zinc-blende MgSe in F-43m, +1.2% biaxial strain in the (001) plane
functional: r2SCAN
D_calc: 3.253 g cm⁻³
avg. NN distance rNN: 2.578 angstrom
shortest Se–neighbor distance in the first coordination shell: 2.578 angstrom
longest center-to-vertex distance in the Se coordination polyhedron: 2.578 angstrom
relative change in the (001) interplanar spacing: -1.681 %
experiment: unstrained MgSe (phase not stated): density 4.21 g/cm³

K2MgSnSe4 in I-4
functional: r2SCAN
D_calc: 3.505 g cm⁻³
avg. NN distance rNN: 2.738 angstrom
a-axis length: 7.560 angstrom
cell length c: 8.906 angstrom
average K-site bond length (4 nearest neighbors): 3.325 angstrom

ordered SnSe₀.₅S₁.₅ in C2, No. 5
functional: r2SCAN
D_calc: 3.820 g cm⁻³
avg. NN distance rNN: 2.434 angstrom
a-axis length: 11.59 angstrom
lattice constant b: 5.931 angstrom
cell length c: 6.026 angstrom
interaxial angle β in the conventional cell: 120.0 degrees

Al₄In₃P₇ in R3m, No. 160
functional: HSE06
D_calc: 3.508 g cm⁻³
avg. NN distance rNN: 2.403 angstrom
a-axis length: 3.997 angstrom
cell length c: 68.68 angstrom
average P-site bond length (4 nearest neighbors): 2.451 angstrom

NbAlO₄ in F4̄3m, No. 216
functional: r2SCAN
D_calc: 2.157 g cm⁻³
avg. NN distance rNN: 1.762 angstrom
a-axis length: 8.273 angstrom
average Al-site bond length (4 nearest neighbors): 1.747 angstrom

Ir3Pt in P4/mmm
functional: r2SCAN
D_calc: 22.13 g cm⁻³
avg. NN distance rNN: 2.700 angstrom
a-axis length: 2.730 angstrom
cell length c: 7.771 angstrom
average Pt-site bond length (12 nearest neighbors): 2.769 angstrom

ordered Ba₀.₅Sr₀.₅WO₄ in I4̄, No. 82
functional: HSE06
D_calc: 6.265 g cm⁻³
avg. NN distance rNN: 1.927 angstrom
a-axis length: 5.558 angstrom
cell length c: 12.36 angstrom
average nearest-neighbor distance around Ba (CN = 8): 2.736 angstrom
average nearest-neighbor distance around Sr (CN = 8): 2.667 angstrom

InCuSn₂ in P4/mmm, No. 123
functional: r2SCAN
D_calc: 7.608 g cm⁻³
avg. NN distance rNN: 3.152 angstrom
a-axis length: 4.574 angstrom
cell length c: 4.337 angstrom
average Sn-site bond length (12 nearest neighbors): 3.179 angstrom

Al₂GaZnIr₂Ti₃ in Amm2, No. 38
functional: r2SCAN
D_calc: 8.772 g cm⁻³
avg. NN distance rNN: 2.620 angstrom
a-axis length: 2.975 angstrom
lattice constant b: 12.56 angstrom
cell length c: 7.267 angstrom
average Zn-site bond length (11 nearest neighbors): 2.695 angstrom

K3In2I5 in I4/mmm
functional: r2SCAN
D_calc: 3.727 g cm⁻³
avg. NN distance rNN: 3.515 angstrom
a-axis length: 4.979 angstrom
cell length c: 35.28 angstrom
average I-site bond length (6 nearest neighbors): 3.523 angstrom

ordered Sn₀.₂₅Ge₀.₇₅S₀.₇₅Te₀.₂₅ in Pm, No. 6
functional: r²SCAN+rVV10
D_calc: 4.841 g cm⁻³
avg. NN distance rNN: 2.511 angstrom
a-axis length: 4.728 angstrom
lattice constant b: 3.826 angstrom
cell length c: 10.63 angstrom
interaxial angle β in the conventional cell: 90.78 degrees

RuCu in Amm2
functional: r2SCAN
D_calc: 10.82 g cm⁻³
avg. NN distance rNN: 2.578 angstrom
a-axis length: 4.253 angstrom
lattice constant b: 7.789 angstrom
cell length c: 4.575 angstrom
average Ru-site bond length (12 nearest neighbors): 2.616 angstrom